First-principles data

## RhAl (Pm$\bar{3}$m, #221), ruthenium dopant on an aluminum site
r2SCAN meta-GGA results
remark: not checked against measurements; it's magnetic in only some functionals
formation energy relative to that of Ru's most stable site (extreme Rh-rich limit, where a native defect costs no energy): 1.61 eV
formation energy relative to that of Ru's most stable site (extreme Al-rich limit, where a native defect costs no energy): 4.88 eV
formation energy relative to that of Ru's most stable site (chemical potentials midway between their two extremes): 3.24 eV

## CuAl$_2$ (I4/mcm, #140), ruthenium dopant on an aluminum site
RPBE results
remark: not checked against measurements
formation energy relative to that of Ru's most stable site (extreme Cu-rich limit, where a native defect costs no energy): 0.56 eV
formation energy relative to that of Ru's most stable site (extreme Al-rich limit, where a native defect costs no energy): 1.69 eV
formation energy relative to that of Ru's most stable site (chemical potentials midway between their two extremes): 1.13 eV